compound & symmetry & system & theory & hole mass by G0W0, in the lightest direction [mₑ] & hole mass by G0W0, in the heaviest direction [mₑ] & assured density-of-states mass of the holes by G0W0 [mₑ] & complexity factor of the holes by G0W0 & assured complexity factor of the holes by G0W0 \\
\hline
ZnInSbTe & R3m & start: r²SCAN, carriers: holes & G₀W₀@r²SCAN & 0.13 & 1.14 & 0.23 & 1.4 & 1.4 \\
ScSnS3 & R-3 & start: r²SCAN, carriers: holes & G₀W₀@r²SCAN & 0.46 & 1.67 & 4.12 & 9.9 & 9.9 \\
SiC (silicon carbide) & No. 173 & start: r²SCAN, carriers: holes & G₀W₀@r²SCAN & 0.48 & 3.16 & 1.56 & 1.7 & 1.7 \\